X2-Sc2SiO5, (001) in-plane biaxial strain of +0.75%; PET-MAD-S 1.6+D3(BJ) (machine-learned potential); volume 11.6 Å³/atom
Ti3SnO8 (space group P2), +0.75% uniaxial strain along [100]; GFN1-xTB (tight binding); volume 9.1 Å³/atom
CSe2 (space group P42/mnm), at 4 GPa; r2SCAN+D3(BJ); volume 23.0 Å³/atom
PtLi8 (space group I4/mmm), (001) in-plane biaxial strain of -1.2%; DFT (r2SCAN) (remark: doubtful); volume 16.7 Å³/atom